We ran PBEsol on HSE06 geometries on a N-on-B antisite in zinc-blende boron nitride (charge +1, spin 1/2, about C3v symmetry, nucleus: B with 4 N at 1.55 to 1.57 Å, 3.79 Å from the atom with the most spin, mean of 3 alike) and found that its isotropic ¹¹B hyperfine coupling a is 3.81 MHz, its axial ¹¹B hyperfine coupling b (A∥ = a + 2b) is 0.73 MHz, its quadrupole coupling eQVzz/h of ¹¹B is 0.10 MHz and its net spin on the atom (in its Voronoi cell) is 0.005 electrons.